First-principles data

At the HSE06 level, gupeiite (Fe$_3$Si) (-0.8% axial strain in the [001] direction) shows a magnetization M of 2.08 Bohr magnetons per atom. Measurements on unstrained Fe3Si (DO3, Fm-3m) find a saturation moment per atom of 1.2 μB (extrapolated to 0 K). At the rVV10 level, MnYSi (P4/nmm, no. 129) (at the lattice parameters of LaMnSi) shows a magnetization M of 0.66 Bohr magnetons per atom. According to HSE06, FeMgF$_6$ (R$\bar{3}$, no. 148) (under biaxial strain of +2.4% in the (0001) plane) has a magnetization M of 0.50 Bohr magnetons per atom. According to rSCAN, Ag$_2$Ti (Cmmm, no. 65) (at the lattice parameters of TiRu$_2$) has a magnetization M of 0.50 Bohr magnetons per atom. At the r2SCAN+D3(BJ) level, WVS3Te (P3m1) shows a magnetization M of 0.18 Bohr magnetons per atom. At the HSE06 level, Lu2FeZnO6 (R-3) shows a magnetization M of 0.20 Bohr magnetons per atom. At the PBEsol+SOC level, Ni$_7$Ir (Fm$\bar{3}$m, no. 225) shows a magnetization M of 0.50 Bohr magnetons per atom. At the PBEsol+U level, AlB2-type ErSi$_2$ (remark: not the ground state; doubtful: the run may have ended in a false, metastable or unconverged electronic or spin state) shows a magnetization M of 0.70 Bohr magnetons per atom. At the AM05 level, Co$_2$B (I4/mcm, no. 140) shows a magnetization M of 0.58 Bohr magnetons per atom. When it is measured, the saturation moment per atom is 0.507 μB (printed per 3d atom). At the PBEsol level, Mo$_3$Co (Immm, no. 71) (+1% axial strain in the [001] direction) shows a magnetization M of 0.33 Bohr magnetons per atom. According to HSE06, NiFe$_5$ (P4/mmm, no. 123) (+1.5% axial strain in the [001] direction) (remark: not the ground state) has a magnetization M of 2.64 Bohr magnetons per atom. According to HSE06, Hf2ZrVN4 (Pmmm) has a magnetization M of 0.26 Bohr magnetons per atom.